short-circuited W(110)/Pca2_1-Hf0.5Zr0.5O2(001)/W(110) heterostructure, 8 cation planes thick, ordered alloy, bcc W strained to fit the film, abrupt single-domain model, polarization counted from cubic fluorite, with W in place of all the outermost cations and 1 O added for each outermost cation at its top interface, polarized away from the top interface
functional: TASK on r2SCAN+rVV10 geometries
remark: not checked against measurements; the film became distorted at an interface
out-of-plane electric field in the film (negative if it opposes the polarization): -3.0 MV/cm